Q: What does PBE+D3(BJ) give for Zn2Mg2TeSe3 (Fmm2) ((001) biaxial strain, ε∥ = +1.5%, ε⊥ = 0)?
A: The average electron effective mass is 0.13 m_0.

Q: What does GGA-PBEsol give for Zn3MgO4 (P3m1) (under 6 GPa pressure)?
A: The average electron effective mass is 0.22 m_0.

Q: What does GGA-PBEsol give for cubic ScK3F6 (Fm-3m)?
A: The average electron effective mass is 0.58 m_0.

Q: What does r²SCAN+D3(BJ) give for H4SnN2F2 (C2/m) ([001], [010] shear strain component = +0.75%)?
A: The average electron effective mass is 0.41 m_0.

Task: estimate the GGA-PBE result for Au6AgRbS4 (Cm) (uniaxial [010] strain of -1%) (remark: doubtful).
Answer: average electron effective mass 1.20 m_0

Task: estimate the LDA result for rubidium hexachlorostannate(IV) (P4/mnc).
Answer: average electron effective mass 0.60 m_0

Q: What does GGA-PBE give for LiNO3 (R-3c) (remark: doubtful)?
A: The average electron effective mass is 5.07 m_0.

Q: What does optB88-vdW give for monoclinic HfO2 (P21/c) (+1.8% shear strain between [001] and [010])?
A: The average electron effective mass is 1.49 m_0.

Task: estimate the GGA-PBEsol result for sodium metaantimonate (P4/mbm).
Answer: average electron effective mass 0.36 m_0

Q: What does GGA-PBE give for Al2In3Sb5 (C2) (with the lattice vectors of Ga3Al2Sb5)?
A: The average electron effective mass is 0.06 m_0.

Task: estimate the r²SCAN+rVV10 result for Sn2S3Se (P3m1).
Answer: average electron effective mass 0.35 m_0

Q: What does GGA-PBEsol give for Li2ZrSO6 (R3)?
A: The average electron effective mass is 0.93 m_0.

Q: What does GFN1-xTB (tight binding) give for W3MoS6Se2 (Cm) (uniaxial [001] strain of -0.8%) (remark: doubtful)?
A: The average electron effective mass is 0.93 m_0.

Task: estimate the GGA-PBE result for MgIn2SiO6 (P-6m2).
Answer: average electron effective mass 0.18 m_0

Q: What does optB86b-vdW give for Cd4Mg3SeTe6 (Cm)?
A: The average electron effective mass is 0.12 m_0.

Q: What does GGA-PBE give for K2TaBiO6 (Fm-3m) (remark: doubtful: the gap is so narrow that the bands may be inverted)?
A: The average electron effective mass is 0.25 m_0.

Q: What does GGA-PBEsol give for Zn2SSe (P3m1) (-0.8% biaxial strain in the (0001) plane)?
A: The average electron effective mass is 0.13 m_0.

Task: estimate the GGA-PBEsol result for lead aluminate (Cc) (with the lattice vectors of PbGa2O4).
Answer: average electron effective mass 0.91 m_0

Q: What does revPBE+D3(BJ) give for triclinic CaGe2O5 (uniaxial [010] strain of +1.5%)?
A: The average electron effective mass is 0.34 m_0.

Task: estimate the GGA-PBE result for Ge5Si9 (R3m) ((10-10) plane strained biaxially by +1.5%) (remark: doubtful: the gap is so narrow that the bands may be inverted).
Answer: average electron effective mass 0.26 m_0

Q: What does PBE+D3(BJ) give for Sn3S5Se (P3m1) (-0.75% biaxial strain in the (0001) plane)?
A: The average electron effective mass is 0.36 m_0.

Q: What does GGA-PBEsol give for MgSr2Ge2O7 melilite (under uniaxial strain of +1% in the [001] direction, other dimensions fixed)?
A: The average electron effective mass is 0.40 m_0.

Q: What does r²SCAN+D4 give for Cd6TeS3Se2 (Cm)?
A: The average electron effective mass is 0.12 m_0.

Q: What does SCAN give for ScInZn3O6 (R3m)?
A: The average electron effective mass is 0.30 m_0.

Q: What does GGA-PBE give for Rb2SrPbBr6 (P21/c) (-1.2% uniaxial strain along [100])?
A: The average electron effective mass is 0.39 m_0.

Task: estimate the GGA-PBE result for In2Sc5N7 (R-3m).
Answer: average electron effective mass 0.50 m_0

Q: What does LDA give for AlGa3P4 (Amm2) (under 6 GPa pressure) (remark: doubtful)?
A: The average electron effective mass is 0.40 m_0.

Q: What does rVV10 give for AlB2N3 (C2/m)?
A: The average electron effective mass is 0.49 m_0.

Task: estimate the GGA-PBEsol result for VTa3O10 (Pm) (remark: doubtful).
Answer: average electron effective mass 2.47 m_0

Q: What does WC give for Ba3HfTi2O9 (Pmm2)?
A: The average electron effective mass is 0.73 m_0.

Q: What does GGA-PBEsol give for oxovanadium(V) phosphate (C2/c)?
A: The average electron effective mass is 0.92 m_0.

Q: What does GGA-PBE give for GeSi2O6 (C222) (uniaxial [001] strain of +0.5%)?
A: The average electron effective mass is 0.54 m_0.